When Sr(VO)2(PO4)2·4H2O (Cc) is calculated with r²SCAN+U, the magnetic moment per atom is 0.07 μ_B/atom. We ran r²SCAN+rVV10 on LiNpCl6 (C2/m, monoclinic) and found that its magnetic moment per atom is 0.00 μ_B/atom. We ran r2SCAN on La8Cu3O16 (P-1, triclinic) and found that its magnetic moment per atom is 0.00 μ_B/atom. We ran r2SCAN on Cu2NiSe2 (Ibam) and found that its magnetic moment per atom is 0.00 μ_B/atom. We ran r²SCAN+U+rVV10 on Ga2TiI8 (C2/m, monoclinic) and found that its magnetic moment per atom is 0.00 μ_B/atom. We ran r2SCAN on VCoPt2 (P4/mmm, tetragonal) and found that its magnetic moment per atom is 0.03 μ_B/atom. When Gd3Ni2Hg2 (Cmmm) is calculated with r2SCAN, the magnetic moment per atom is 0.00 μ_B/atom. We ran r2SCAN on PdCuAsO (P4/nmm, tetragonal) and found that its magnetic moment per atom is 0.00 μ_B/atom. We ran r2SCAN on Sc6ZnSn2 (P-62m, hexagonal) and found that its magnetic moment per atom is 0.52 μ_B/atom. We ran r2SCAN on Sr5Ca2Zn (Pbam) and found that its magnetic moment per atom is 0.00 μ_B/atom. We ran r²SCAN+U on PuGeF7 (P2_1, monoclinic) and found that its magnetic moment per atom is 0.56 μ_B/atom. We ran r2SCAN on YTiMnSi2 (I-4m2, tetragonal) and found that its magnetic moment per atom is 0.34 μ_B/atom. We ran r²SCAN+U on BaV(PO4)2 (C2/m, monoclinic) and found that its magnetic moment per atom is 0.00 μ_B/atom. We ran r²SCAN+U on CaNi2O4 (P-1) and found that its magnetic moment per atom is 0.00 μ_B/atom. When Ni4Pt3Zn (Pmma, orthorhombic) is calculated with r2SCAN, the magnetic moment per atom is 0.45 μ_B/atom. When GdCu4Al8 (I4/mmm, tetragonal) is calculated with r2SCAN, the magnetic moment per atom is 0.00 μ_B/atom. When TlNiRu2O8 (C2/m, monoclinic) is calculated with r²SCAN+U, the magnetic moment per atom is 0.08 μ_B/atom. When LiRaFeF6 (P312, trigonal) is calculated with r²SCAN+U, the magnetic moment per atom is 0.00 μ_B/atom. When CsScVBr6 (P312, trigonal) is calculated with r²SCAN+U+rVV10, the magnetic moment per atom is 0.33 μ_B/atom. When CrCo2Ni (R-3m) is calculated with r2SCAN, the magnetic moment per atom is 0.01 μ_B/atom. When CaGdO2 (R-3m) is calculated with r2SCAN, the magnetic moment per atom is 0.00 μ_B/atom. When Mn3SnBr8 (R-3m) is calculated with r²SCAN+U+rVV10, the magnetic moment per atom is 0.00 μ_B/atom. When PuPd5Al2 (I4/mmm, tetragonal) is calculated with r2SCAN, the magnetic moment per atom is 0.00 μ_B/atom. We ran r2SCAN on Zr2V3Ni (R-3m, rhombohedral) and found that its magnetic moment per atom is 0.00 μ_B/atom. When Hf5Fe4Ag (P4/mmm, tetragonal) is calculated with r2SCAN, the magnetic moment per atom is 0.00 μ_B/atom. When Ti11Ni4Ga9 (Cmmm) is calculated with r2SCAN, the magnetic moment per atom is 0.17 μ_B/atom. We ran r²SCAN+U on BaMo(PO4)2 (P-1, triclinic) and found that its magnetic moment per atom is 0.00 μ_B/atom. We ran r²SCAN+rVV10 on V4MoSe10 (R3m, rhombohedral) and found that its magnetic moment per atom is 0.00 μ_B/atom. When K2Pd2NpSe4 (C2/m, monoclinic) is calculated with r²SCAN+rVV10, the magnetic moment per atom is 0.32 μ_B/atom. When CoNi5 (P-6m2, hexagonal) is calculated with r2SCAN, the magnetic moment per atom is 0.92 μ_B/atom. When FeRh2Se4 (C2/m, monoclinic) is calculated with r2SCAN, the magnetic moment per atom is 0.00 μ_B/atom. We ran r2SCAN on TaCrAl (Amm2, orthorhombic) and found that its magnetic moment per atom is 0.00 μ_B/atom.